DFT results

Formula; Case; Functional; a-axis conductivity mass at 300 K [m0]; Transport effective mass in the c direction at 300 K [m0]
β-BeO; conduction-band electrons; PBEsol on HSE06 bands; 0.61; 0.54